- rhombohedral In1 Tl1 (space group No. 166), (11-20) surface plane, film thickness 8.7 Å: revPBE density of states within about 0.2 eV of the Fermi energy 0.598 states/eV per atom
- orthorhombic Ag1 Ba1 O2 (space group No. 63), (001) surface plane, film thickness 6.6 Å: rev-vdW-DF2 density of states within about 0.2 eV of the Fermi energy 0.431 states/eV per atom
- rock-salt TiN (space group Fm-3m), (110) surface, 7.5 Å film: LDA density of states within about 0.2 eV of the Fermi energy 0.512 states/eV per atom
- Zr, slab model of the (111) surface, ca. 10 Å thick, outermost zirconium exchanged for hafnium: PBEsol density of states within about 0.2 eV of the Fermi energy 1.568 states/eV per atom